Calculations on AlN(10-10), with one F on each top Al and one H on each top N, after adsorbing 6.5 HF per nm² (surface area of 0.93 nm² per cell) with r2SCAN+rVV10 (remark: a rebuilt layer, which a real surface needn't reach; from a provisional projection) yield an ICOHP before modification, averaged over the intact back bonds between N and lifted surface Al bound to 1 added F of -5.49 eV and a bond-averaged ICOHP after modification between a lifted surface Al bound to 1 added F and the N neighbours to which it is still back-bonded of -4.03 eV.
Calculations on β-Si3N4(0001) with 6.0 NH2 and 6.0 NH per nm², after replacing 0.7 NH2 per nm² by F (surface area of 1.50 nm² per cell) with r2SCAN+rVV10 (remark: from a provisional projection) yield a baseline mean ICOHP per surviving Si–N back bond, prior to modification, surface Si that goes on to bond 1 added F of -8.21 eV and an avg. ICOHP (Si–N back bonds, intact), after modification, surface Si bound to 1 added F of -8.47 eV.
Calculations on initially clean TiN(100) after adsorption of 1.4 H atoms per nm² (surface area of 0.71 nm² per cell) with r2SCAN+rVV10 (remark: from a provisional projection) yield a baseline mean ICOHP per surviving Ti–N back bond, prior to modification, surface Ti that goes on to bond 1 added H of -3.52 eV and an avg. ICOHP (Ti–N back bonds, intact), after modification, surface Ti bound to 1 added H of -3.07 eV.
Calculations on F/c-TaN(100) (cubic phase) with 2.6 F atoms nm⁻² adsorbed on the originally clean surface (surface area of 0.77 nm² per cell) with r2SCAN+rVV10 (remark: from a provisional projection; the starting surface has a lower form) yield a baseline mean ICOHP per surviving Ta–N back bond, prior to modification, surface Ta that goes on to bond 1 added F of -4.08 eV and an avg. ICOHP (Ta–N back bonds, intact), after modification, surface Ta bound to 1 added F of -3.69 eV.